Relaxed structures from a DFT study of In on Hf's site near the interface of amorphous HfO2 on amorphous InGa3Zn2O8

They can include metastable forms and reference structures, such as a clean host or a free molecule. Learned potentials proposed many of the starting structures, and made any amorphous part.

A periodic cell (Ga60Hf79In21O320Zn40, charge -1), relaxed in HSE06:
520
Lattice="11 11 0 -11 11 0 0 0 25.96" pbc="T T T"
O -4.749 8.409 0.018
O 6.225 8.434 0.026
Ga 0.849 15.848 0.148
Ga 0.858 4.863 0.165
O 0.639 1.352 0.402
O 0.631 12.35 0.403
Ga -9.213 9.366 0.56
Ga 1.789 9.382 0.565
O 4.487 5.761 0.745
O -6.714 10.993 0.662
O 4.284 10.997 0.67
O 4.502 16.754 0.735
O -0.738 5.861 0.936
O 0.46 8.121 0.853
O -7.578 8.463 0.905
O 3.414 8.469 0.919
O -0.737 16.847 0.924
O 0.45 19.116 0.855
Zn -6.239 12.897 0.982
Zn 4.764 12.894 0.996
In -1.242 2.442 1.113
In -1.25 13.445 1.097
O -3.293 9.979 1.289
O 7.721 9.964 1.292
O 1.812 16.515 1.636
O 1.809 5.522 1.656
O -3.826 5.854 1.705
Zn 7.298 11.847 1.69
Zn -3.711 11.863 1.685
O -3.83 16.853 1.696
Zn -3.937 7.973 1.777
Zn 7.064 7.97 1.768
In -1.226 9.809 1.827
In 9.786 9.797 1.822
O -9.953 10.379 1.956
O 1.037 10.385 1.962
Ga -6.511 9.778 2.089
Ga 4.491 9.775 2.091
Ga -9.594 12.293 2.15
O -4.79 13.627 2.135
O 6.217 13.623 2.143
Zn -5.316 15.589 2.064
Zn 5.694 15.579 2.074
Ga 1.4 12.298 2.151
O -7.848 13.032 2.189
O 3.149 13.034 2.192
Ga 0.501 17.771 2.246
Ga 0.495 6.782 2.256
O 0.59 3.027 2.407
O -2.006 7.791 2.353
O 0.586 14.031 2.402
In 3.457 17.765 2.441
O -2.005 18.775 2.353
Ga -2.115 5.622 2.533
In 3.45 6.77 2.458
O -1.657 11.863 2.47
O 9.351 11.854 2.476
O -2.098 14.737 2.542
Ga -2.117 16.627 2.526
O -2.094 3.734 2.555
Zn 2.604 3.85 2.696
Zn 2.602 14.854 2.69
O -5.794 8.08 2.858
O 5.206 8.079 2.865
O -5.231 11.055 2.977
O 5.773 11.05 2.975
O 1.707 7.852 3.143
O 1.716 18.844 3.13
O 4.212 4.911 3.369
O 4.213 15.915 3.364
O -0.416 5.799 3.541
O -7.661 10.167 3.478
O 3.338 10.17 3.478
O -0.413 16.799 3.534
Zn -3.459 13.894 3.602
Zn 7.548 13.879 3.614
Ga -9.492 9.648 3.729
Ga 1.505 9.657 3.733
Zn -6.953 12.012 3.707
Zn 4.043 12.011 3.709
Ga 0.145 4.074 3.891
Ga 0.146 15.075 3.89
O -0.718 9.64 3.975
O -0.709 20.631 3.969
O -9.832 11.752 4.09
O 1.165 11.755 4.092
O -2.818 6.051 4.299
O -2.818 17.044 4.296
In -1.969 7.963 4.497
Ga -4.263 10.648 4.462
Ga 6.74 10.645 4.459
In -0.921 11.788 4.504
In 10.082 11.782 4.504
In -1.961 18.954 4.494
O 1.88 4.284 4.564
O 1.882 15.29 4.559
Ga -5.575 7.874 4.71
Ga 5.435 7.874 4.714
O -3.924 8.882 4.679
O 7.085 8.881 4.682
O 3.462 6.899 4.882
O -2.979 11.947 4.947
O 8.02 11.952 4.942
O 3.468 17.904 4.88
O -0.76 2.959 5.038
O -0.76 13.962 5.037
O -4.398 14.565 5.09
O 6.598 14.571 5.088
Ga 3.447 5.055 5.157
Ga 3.449 16.059 5.155
O -7.319 12.958 5.283
O 3.676 12.955 5.287
Ga -3.787 5.194 5.555
O 1.603 9.295 5.585
Ga -3.784 16.19 5.555
O 1.602 20.288 5.581
O -5.107 6.438 5.717
O 5.893 6.433 5.716
O -5.141 11.23 5.969
O 5.857 11.23 5.963
In -9.099 12.246 6.024
In 1.899 12.238 6.03
Ga 2.754 8.022 6.131
Ga 2.755 19.022 6.131
Zn -5.935 13.905 6.172
Zn 5.06 13.908 6.168
O -6.435 8.689 6.338
O 4.567 8.686 6.334
O -1.277 7.896 6.449
O -1.268 18.89 6.445
O -0.202 0.317 6.56
O -0.201 11.318 6.562
Zn 0.01 9.312 6.695
Zn 0.01 20.312 6.692
Ga -0.557 3.398 6.805
O 4.063 4.528 6.827
Ga -3.564 12.088 6.763
Ga 7.432 12.088 6.758
Ga -0.557 14.395 6.806
O 4.065 15.533 6.828
Ga -6.265 10.374 7.11
Ga 4.736 10.37 7.105
O 1.043 2.631 7.321
O -0.46 5.143 7.287
O -3.055 5.183 7.27
O 1.045 13.631 7.322
O -0.457 16.14 7.286
O -3.047 16.178 7.266
Zn -5.345 7.231 7.417
Zn 5.662 7.221 7.42
O -7.98 10.995 7.383
O 3.022 10.992 7.389
O -1.916 2.327 7.572
Ga -1.881 6.611 7.618
O -4.682 13.313 7.57
O -1.914 13.321 7.573
O 6.315 13.316 7.565
Ga -1.883 17.612 7.619
O 2.045 7.428 7.712
O 2.047 18.418 7.71
O -2.7 10.754 7.784
O 8.299 10.757 7.777
O -3.598 7.644 8.221
O 7.413 7.646 8.205
Ga -1.097 11.644 8.196
Ga 9.899 11.649 8.191
Zn 0.922 5.894 8.281
Zn 0.922 16.889 8.281
O -5.225 10.39 8.603
O 5.781 10.392 8.594
In -3.318 3.603 8.675
O 0.413 9.793 8.665
In -3.312 14.602 8.678
O 0.415 20.789 8.663
Ga 4.202 4.666 8.764
Ga 7.446 9.403 8.843
Ga 4.202 15.667 8.768
O -6.458 6.656 8.889
O 4.54 6.657 8.884
Ga -3.557 9.408 8.851
Ga -8.8 10.336 8.903
Ga 2.201 10.331 8.908
Zn 1.779 2.653 9.026
Zn 1.772 13.653 9.03
O -7.231 13.872 9.145
O 3.767 13.874 9.149
O -0.804 6.892 9.209
Zn -5.532 12.547 9.189
Zn 5.468 12.534 9.177
O -0.799 17.885 9.21
Ga 2.848 18.386 9.449
Ga 2.851 7.385 9.454
O -4.992 15.638 9.521
O 6.007 15.635 9.55
O 2.367 5.459 9.592
O -7.546 9.173 9.582
O 3.457 9.173 9.592
O 2.371 16.457 9.597
Ga -0.276 8.686 10.019
O -9.049 11.777 9.969
O 1.949 11.773 9.972
O -1.093 11.977 10.026
O 9.9 11.981 10.02
Ga -0.276 19.678 10.013
O -2.055 9.314 10.119
O 8.947 9.311 10.114
O -3.819 13.05 10.093
O 7.174 13.053 10.087
In -4.684 6.635 10.195
In 6.302 6.619 10.211
O -2.144 4.158 10.436
O -2.124 15.147 10.428
O -4.579 8.826 10.474
O 6.423 8.819 10.46
O 1.339 7.824 10.605
O 1.339 18.815 10.603
Ga -1.451 5.863 10.676
Ga -6.136 9.884 10.672
Ga 4.87 9.879 10.679
Ga -1.446 16.851 10.678
O 1.111 3.15 10.754
O -6.184 11.702 10.767
O 4.821 11.699 10.759
O 1.129 14.142 10.771
Ga -2.685 11.933 11.012
Ga 8.309 11.937 11.007
Zn -10.519 11.438 11.126
Zn 0.482 11.442 11.139
O -2.858 17.848 11.146
O -2.859 6.854 11.16
In -7.687 12.999 11.218
In 3.313 12.992 11.207
Ga 1.842 4.803 11.408
Ga 1.843 15.804 11.41
Zn -3.733 14.466 11.574
Zn 7.248 14.475 11.566
O 3.53 4.017 11.682
O -0.035 5.321 11.689
Ga -3.052 8.812 11.674
Ga 7.944 8.8 11.662
O 3.533 15.013 11.698
O -0.03 16.312 11.702
O 0.086 9.592 11.849
O 0.092 20.586 11.847
O -5.912 6.663 11.873
O 5.045 6.669 11.856
In -0.715 3.147 12.039
In -0.702 14.14 12.069
O -3.309 10.685 12.2
O 7.693 10.68 12.191
O -6.475 9.367 12.382
O 4.563 9.386 12.398
Ga 1.138 8.026 12.5
O -2.6 13.091 12.498
O 8.366 13.098 12.493
Ga 4.725 16.05 12.537
Ga 1.134 19.018 12.494
Ga 4.728 5.041 12.555
O -0.028 1.276 12.803
O 2.089 6.306 12.82
O 0.017 12.282 12.83
O 2.11 17.307 12.822
O -8.213 11.932 12.914
O 2.839 11.941 12.925
O -4.742 15.16 12.936
O 6.222 15.104 12.977
Zn 5.69 8.023 13.192
Zn -5.302 8.057 13.19
O 1.256 3.701 13.334
O 7.597 8.226 13.343
O -0.407 7.404 13.414
O -3.396 8.235 13.356
O 1.279 14.706 13.358
O -0.404 18.392 13.411
Zn -0.614 10.407 13.47
Zn 10.399 10.406 13.464
Zn -7.548 10.219 13.618
Zn 3.462 10.203 13.63
O -1.306 4.202 13.809
O -1.29 15.2 13.837
Hf 0.249 5.515 13.872
Hf 0.257 16.508 13.892
O 2.126 8.604 14.048
Hf 1.537 1.917 14.105
Hf -3.583 11.815 14.101
Hf 7.418 11.787 14.081
Hf 1.597 12.926 14.117
O 2.108 19.606 14.052
O 4.273 5.243 14.35
O 4.307 16.237 14.379
Zn -2.079 7.456 14.526
Zn -2.087 18.447 14.516
Hf 3.199 6.887 14.713
O -2.067 10.683 14.732
O 8.94 10.677 14.713
O -5.286 12.96 14.673
O 5.741 13.01 14.71
Hf 3.188 17.922 14.712
O -6.067 7.924 14.967
O 4.928 7.942 14.979
In -5.215 14.999 15.05
O -10.443 10.815 15.061
O 0.536 10.758 15.056
Hf 5.739 14.999 15.051
O -4.855 10.591 15.281
O 6.143 10.608 15.276
O 8.461 13.116 15.333
O 1.653 5.667 15.368
O -2.513 13.133 15.351
O 1.676 16.676 15.375
O -7.674 10.546 15.521
O 3.299 10.586 15.524
O -8.025 13.379 15.51
O 3.073 13.451 15.497
O -3.665 5.027 15.598
O -0.92 5.929 15.621
O -0.902 16.948 15.636
O 0.342 2.227 15.737
O -3.624 16.158 15.711
Hf -1.85 4.061 15.812
O 0.468 13.14 15.789
Hf -1.913 15.121 15.834
Hf 1.59 9.438 16.148
Hf -1.043 11.843 16.107
Hf 9.935 11.841 16.103
Hf -6.392 11.982 16.086
Hf 4.623 11.967 16.118
O -3.006 18.955 16.13
O -3.039 7.878 16.154
Hf -9.414 9.452 16.155
Hf -4.828 8.848 16.432
Hf 6.178 8.841 16.427
O 2.722 7.656 16.608
O 2.726 18.679 16.6
O 0.008 8.093 16.712
O 0.021 19.104 16.726
O 5.421 14.94 17.041
Hf 1.815 2.976 17.147
O -0.041 4.115 17.077
Hf 0.685 6.189 17.08
O -5.545 14.994 17.142
O -0.031 15.095 17.059
Hf 0.685 17.185 17.087
Hf 1.853 13.98 17.154
O -5.51 7.157 17.549
O -0.89 10.364 17.492
O 10.105 10.377 17.498
O 5.516 7.183 17.586
O -5.079 12.183 17.609
O 5.971 12.201 17.615
O -2.548 4.266 17.724
Hf -1.859 8.482 17.735
Hf -1.86 19.477 17.747
Hf -4.145 5.602 17.806
O -2.535 15.231 17.784
Hf -4.166 16.556 17.825
O -1.483 1.832 17.879
O -6.045 9.67 17.945
O -3.507 9.678 17.901
O 4.939 9.71 17.904
O 7.488 9.666 17.927
O -8.838 10.095 17.888
O 2.156 10.073 17.895
O -1.444 12.802 17.894
O -7.516 12.883 17.896
O 3.522 12.856 17.879
O 2.176 4.813 18.011
O 2.188 15.823 18.014
Hf -7.304 8.055 18.437
Hf 3.71 8.056 18.433
O 1.03 1.756 18.544
O 1.094 12.777 18.575
O -2.751 6.835 18.684
O -2.729 17.821 18.677
Hf -5.733 13.819 18.802
Hf 5.29 13.823 18.805
Hf -0.942 3.644 18.91
O -0.235 5.758 18.924
Hf -0.914 14.618 18.912
O -0.223 16.74 18.928
O 1.681 7.496 18.998
O 1.671 18.5 18.994
Hf -4.604 10.92 19.208
Hf 6.416 10.922 19.209
Hf 10.081 11.419 19.241
Hf -0.928 11.379 19.256
Hf -8.333 11.494 19.31
Hf 2.69 11.483 19.303
O 6.099 15.741 19.433
O -0.855 8.433 19.541
O -4.829 15.678 19.538
O -0.853 19.418 19.555
O 3.856 6.405 19.657
O 3.845 17.426 19.669
O -4.096 13.05 19.795
O 6.922 13.088 19.81
Hf 1.79 5.605 19.916
Hf 1.787 16.607 19.924
O -6.392 11.914 19.993
O 4.641 11.924 19.983
O -7.743 9.399 20.092
O 3.284 9.395 20.09
O -2.647 10.783 20.108
O 8.371 10.802 20.113
O -10.223 10.77 20.167
O 0.792 10.769 20.174
O 0.736 3.887 20.327
O -2.129 4.525 20.287
O 0.768 14.876 20.337
O -2.076 15.5 20.336
Hf -1.536 6.507 20.445
O -1.081 13.038 20.44
O -6.824 14.438 20.441
O 4.2 14.431 20.437
Hf -1.537 17.5 20.445
O -1.126 2.073 20.453
Hf 0.982 8.758 20.5
Hf 0.972 19.759 20.508
O -4.87 9.746 20.93
O 6.144 9.743 20.916
O -8.653 12.593 21.131
O 2.396 12.559 21.135
Hf 4.732 5.317 21.2
Hf -3.479 14.316 21.229
Hf 4.739 16.317 21.181
O 0.41 6.794 21.274
O -2.946 7.688 21.324
Hf 7.595 14.271 21.281
O 0.412 17.78 21.276
O -2.94 18.688 21.332
Hf 0.553 2.284 21.537
Hf 0.595 13.248 21.507
O 2.656 5.606 21.748
Hf -2.915 9.632 21.799
Hf 8.101 9.634 21.796
O 2.666 16.596 21.752
Hf -6.635 9.048 21.863
Hf 4.383 9.053 21.868
O -0.75 9.473 21.926
O -0.731 20.469 21.936
O -4.368 4.915 21.989
O -5.717 7.181 22.009
O 5.275 7.189 22.012
Hf -6.808 13.003 21.993
Hf 4.226 12.999 21.996
O -4.388 15.935 22.046
O 2.28 8.449 22.144
O 2.279 19.437 22.149
O -1.873 5.734 22.5
O -6.779 10.962 22.53
O 4.27 10.966 22.54
O -4.807 13.165 22.498
O 6.234 13.153 22.518
O -1.879 16.763 22.547
O -2.295 2.809 22.919
Hf -3.777 6.69 22.947
O -2.343 13.812 22.865
O -6.79 14.969 22.906
O 4.238 14.962 22.901
Hf -3.781 17.71 22.968
O 0.482 3.469 23.134
Hf 1.627 6.782 23.068
O 0.492 14.431 23.113
Hf 1.626 17.768 23.07
O 0.42 0.939 23.246
O 0.429 11.919 23.235
O 7.109 8.759 23.447
O -3.855 8.728 23.468
O 8.666 10.746 23.486
O -2.349 10.755 23.484
Hf -0.361 10.15 23.726
Hf -0.339 21.149 23.738
Hf -1.33 4.36 23.842
Hf -1.317 15.306 23.785
O 0.338 8.221 23.978
O -6.745 8.925 24.016
O 4.24 8.926 24.022
O -7.841 12.709 24.029
O 3.174 12.707 24.021
O 0.345 19.21 23.98
O 3.081 6.362 24.415
Hf -3.907 13.238 24.382
Hf 7.103 13.227 24.416
O 3.087 17.354 24.415
O 0.295 5.802 24.502
O -5.227 5.975 24.467
O 5.764 5.985 24.485
O 0.286 16.785 24.487
Hf -7.078 10.862 24.561
Hf 3.937 10.863 24.568
Hf 1.269 2.178 24.678
O -2.57 6.693 24.749
O -4.923 11.333 24.695
O 6.094 11.329 24.724
Hf 1.277 13.152 24.671
Hf 4.13 4.497 24.778
Hf 4.13 15.486 24.774
O -2.622 17.799 24.791
O -2.985 3.987 24.996
O -9.08 10.308 24.971
O 1.932 10.332 24.983
O -2.97 14.997 24.964
Hf -3.52 9.947 25.126
Hf 7.494 9.931 25.124
Hf -0.821 7.37 25.388
Hf -6.388 7.46 25.355
Hf 4.6 7.467 25.369
O -5.58 14.031 25.403
O 5.417 14.023 25.413
Hf -0.823 18.357 25.379
O -0.336 3.506 25.532
O 2.321 3.828 25.471
O -1.414 9.429 25.488
O -0.339 14.487 25.504
O 2.317 14.817 25.456
O -1.394 20.437 25.491
Zn -3.789 5.525 25.796
Zn -3.768 16.521 25.786
O -2.793 12.37 25.886
O 8.226 12.365 25.905
